[Ag(OH)(H2O)] dissolved in water, linear structure, 2S + 1 = 1 by B3LYP-D4/C-PCM with no outer waters -> Ag–OH distance 2.074 Å, Ag–O(water) bond distance 2.181 Å